First-principles data

r2SCAN+rVV10 gives tetrakis(dimethylamido)hafnium adsorbed on a full inhibitor layer of 1,2-ethanedithiol (bound by ethanedithiol → C2H5S2* + ½ H2; 3.2 per nm²) on bare Ru(0001) surface (supercell area of 1.57 nm²) (remark: the inhibitors move aside, over an unknown barrier) a net Bader charge on the adsorbed molecule of -0.05 e.
optB88-vdW//r2SCAN+rVV10 predicts that the reaction O-H* + MoO2(acac)2 → O-MoO2(acac)* + Hacac (MoO2(acac)2 = bis(acetylacetonato)dioxomolybdenum) on TiN(111), with a full layer of O in the places of the next N, and H on one O in three (1.62 nm² cell) (remark: r2SCAN+rVV10 missed its lab check on barriers; a structure isn't fully relaxed; other bonds change too; the path was followed in a higher electronic state) has a transition-state energy relative to the separated reactants of -0.21 eV.
rev-vdW-DF2//r2SCAN+rVV10 gives H2O adsorbed on a full inhibitor layer of octylphosphonic acid (bound by OctPO3H2 + OH* → PC8H17O3* + H* + H2O; 5.0 per nm²) on non-crystalline HfO₂ with 6.7 surface OH groups per square nanometer (supercell area of 1.19 nm²) (remark: r2SCAN+rVV10 missed its lab check on layers' densities and losses; one patch of a glass that a learned potential made) a molecular ΔE_ads (negative for binding) of -0.20 eV.
r2SCAN+rVV10 predicts that the reaction HfCp2Cl2 → Hf(C5H5)2Cl* + Cl* (HfCp2Cl2 = dichlorobis(cyclopentadienyl)hafnium) at a full inhibitor layer of aniline (bound by aniline → C6H6N* + ½ H2; 2.7 per nm²) on bare W(110) (1.48 nm² cell) (remark: not checked against measurements) has a reaction energy with the products still adsorbed, referenced to the separated reactants of -0.91 eV.
transition-state theory on ωB97M-V//r2SCAN+rVV10 gives the reaction C4H11O3Si* + H2 → Si(nBu)(OH)3 + H* at a full inhibitor layer of butyltrihydroxysilane (bound by Si(nBu)(OH)3 → SiC4H11O3* + H*; 2.8 per nm²) on methylated amorphous SiO₂ with 2.8 Si-CH₃/nm² and 1.4 OH/nm² (model of SiOCH) (1.45 nm² periodic slab, gas held at 10 Pa) (remark: r2SCAN+rVV10 missed its lab check on layers' densities and losses; one patch of a glass that a learned potential made; the slab may have a lower form) a lg(r_net / s⁻¹) per site, competing pathways excluded, T = 150 °C of -28.8, a lg(r_net / s⁻¹) per site, competing pathways excluded, T = 250 °C of -22.8, a lg(r_net / s⁻¹) per site, competing pathways excluded, T = 350 °C of -18.7 and a lg(r_net / s⁻¹) per site, competing pathways excluded, T = 450 °C of -15.7.
optB88-vdW//r2SCAN+rVV10 gives the reaction HfCp(NMe2)3 → Hf(C5H5)(NMe2)2* + NMe2* (HfCp(NMe2)3 = (cyclopentadienyl)tris(dimethylamido)hafnium) at a full inhibitor layer of thiophene (bound by thiophene → C4H3S* + ½ H2; 4.7 per nm²), less one molecule per cell, on bare Cu(111) surface (supercell area of 1.48 nm²) (remark: not checked against measurements; a surface atom is drawn up, over an unknown barrier; an unconfirmed saddle; the inhibitors move aside, over an unknown barrier) a transition-state energy relative to the separated reactants of 1.04 eV, an energy barrier with respect to the adsorbed state of 1.96 eV and a change in transition-state energy on inhibition, inhibited minus uninhibited, most favourable site on each surface of 1.44 eV.